crystal; case; theory; remark; ¹⁷O quadrupolar coupling constant C_Q [MHz]
underdense amorphous InGaZnO4 of density 5.24 g/cm³; "O atom (bonded to 2 In, 1 Ga and 1 Zn; 3.24 Å from the defect) at an O vacancy (charge 0; the missing O was bonded to 2 In and 1 Ga; nearest metals In at 1.7 Å, In at 1.8 Å, Ga at 2.2 Å, Ga at 2.9 Å and In at 3.4 Å)"; LAK on r2SCAN geometries; "such values missed their lab check; a learned potential made the glass"; -1.70